According to transition-state theory on r2SCAN+rVV10, the reaction Si-O + CH3OH → Si-OCH3 + H-O of one molecule with one Si-O bond in amorphous SiOCN network in which 11% of the atoms are hydrogen (simulation cell Si₄₀O₄₀N₁₈C₁₀H₁₄) (at a typical Si–O–Si linkage of 120°, breaking bond 1.6 Å, target Si bonded to 3 O and 1 C, leaving O to 2 Si) (remark: not checked against measurements; the glass is a bond-switching model; rough, as the saddle's unstable mode wasn't resolved; the attacked bond doesn't fully break; a higher saddle may lie on the way; no tunnelling or back reaction) has a log10 prefactor (s⁻¹, incl. ZPE term, 25 °C) of 11.2, a log10 of the rate constant in s⁻¹ from the pre-reaction complex at 400 °C of -11.4, a common logarithm of the rate per bond in s⁻¹ at sorption equilibrium with 1 bar of gas at 400 °C of -13.4, a log10 prefactor (s⁻¹, incl. ZPE term, 400 °C) of 10.8, a log10 of the rate constant in s⁻¹ from the pre-reaction complex at 900 °C of -2.1 and a common logarithm of the rate per bond in s⁻¹ at sorption equilibrium with 1 bar of gas at 900 °C of -6.2.
According to ωB97M-V//ωB97X-D3(BJ), the gas-phase dissociative electron attachment e⁻ + MgCp2(OH2) → MgCp2⁻ + H2O (remark: not checked against measurements) has a thermochemical reaction threshold ΔE(0 K) of 0.68 eV.
At the LAK on r2SCAN geometries level, an O atom (bonded to 2 In and 2 Zn; 3.98 Å from the defect) at interstitial H (charge -1; as H on metal; nearest metals In at 1.9 Å, In at 1.9 Å, Ga at 3.2 Å, Ga at 3.3 Å and Ga at 3.3 Å) in amorphous mixed oxide of indium, gallium and zinc in the atomic proportions 3:1:1 (remark: such values missed their lab check; a learned potential made the glass; usually not the lowest form at this charge) shows a ¹⁷O QCC (C_Q) of 2.61 MHz.
According to HISS + transition-state theory with r2SCAN prefactors, interstitial H in amorphous In-Ga-Zn oxide (In:Ga:Zn = 2:2:1) (168-atom sample no. 7) (remark: a learned potential made the glass; the activation energy is too high, to judge by measurements) has a log10 D (cm²/s) at 100 °C, q = +1 of -16.7, a log10 D (cm²/s) at 200 °C, q = +1 of -13.6, a log10 D (cm²/s) at 300 °C, q = +1 of -11.5 and a log10 D (cm²/s) at 400 °C, q = +1 of -10.0.